Simulation summary

Formula, Case, Functional, Remark, Initial-state O 1s core-level binding energy shift relative to the O average in the defect-free film [eV], Initial-state O 1s core-level binding energy shift relative to the same atom in the defect-free structure [eV]
amorphous-phase InGaZnO₄, "O atom (bonded to 1 In and 2 Ga; 3.10 Å from the defect) at an O vacancy (charge +2; the missing O was bonded to 2 In, 1 Ga and 1 Zn; nearest metals In at 2.3 Å, In at 2.3 Å, Zn at 2.5 Å, Ga at 2.9 Å and Ga at 3.2 Å)", r2SCAN, "not checked against measurements; a learned potential made the glass; without the cell's charged background, about 0.2 eV higher per unit of positive charge; with the core hole its sign may differ", 0.25, 0.13